Simulation summary

crystal, space group, system, experiment, method, result
AuCuAgNaS₂, I4̄m2, -, -, r²SCAN, density 6.41 g/cm³; formation energy with respect to competing phases 84 meV per atom; E_coh 3.29 eV per atom
Nb₃N, C222₁, -, -, GGA-PBEsol, density 8.31 g/cm³; formation energy with respect to competing phases 63 meV per atom; total DOS at the Fermi energy 0.61 per eV per atom
Ba₂Sb₂Te₅, P2₁, -, -, r²SCAN, density 5.58 g/cm³; formation energy with respect to competing phases 6 meV per atom; E_coh 3.29 eV per atom
SnO₆N₂, P2₁/c, -, -, r²SCAN+rVV10, density 3.29 g/cm³; formation energy with respect to competing phases 104 meV per atom; E_coh 4.05 eV per atom
ZrGa₂NiN₄, P3̄m1, -, -, r²SCAN, density 5.70 g/cm³; formation energy with respect to competing phases 269 meV per atom; E_coh 4.98 eV per atom; total DOS at the Fermi energy 0.18 per eV per atom
ReLiO₄, I4̄3m, -, ReLiO4 (P-1): density = 4.81 g/cm³, r²SCAN, density 2.34 g/cm³; formation energy with respect to competing phases 28 meV per atom; E_coh 5.38 eV per atom
ReGaI₆, R3m, -, -, r²SCAN+rVV10, density 4.87 g/cm³; formation energy with respect to competing phases 58 meV per atom; E_coh 2.72 eV per atom
CaP, P6₃/mmc, -, -, r²SCAN, density 2.44 g/cm³; E_coh 3.99 eV per atom
RuAl₂O₅, C2/c, -, -, r²SCAN, density 5.29 g/cm³; formation energy with respect to competing phases 20 meV per atom; E_coh 5.96 eV per atom; total DOS at the Fermi energy 0.16 per eV per atom
MgTe, Pm3̄n, -, "MgTe (phase not stated): cohesive energy = 2.86 eV per atom (heats of formation); MgTe (wurtzite, P63mc): density = 3.85 g/cm³", r²SCAN+rVV10, density 3.04 g/cm³; formation energy with respect to competing phases 138 meV per atom; E_coh 3.05 eV per atom
Ni₂BaO₂, I4₁/amd, -, -, r²SCAN, density 5.92 g/cm³; formation energy with respect to competing phases 262 meV per atom; E_coh 4.79 eV per atom
Al2WO6, P321, -, -, r²SCAN, density 6.46 g/cm³; formation energy with respect to competing phases 70 meV per atom; E_coh 6.36 eV per atom
BeFe₃Si₂, P3̄m1, -, -, GGA-PBEsol, density 6.62 g/cm³; formation energy with respect to competing phases -5 meV per atom; total DOS at the Fermi energy 0.90 per eV per atom
Mg₃TeO₅, P3₁21, non-spin-polarized, -, r²SCAN+U+rVV10, density 4.53 g/cm³
TcRuBiO₆, R3, -, -, r²SCAN, density 7.37 g/cm³; formation energy with respect to competing phases 180 meV per atom; E_coh 4.77 eV per atom
TiCoYI₇, P3̄, -, -, r²SCAN+U+rVV10, density 4.98 g/cm³; formation energy with respect to competing phases 37 meV per atom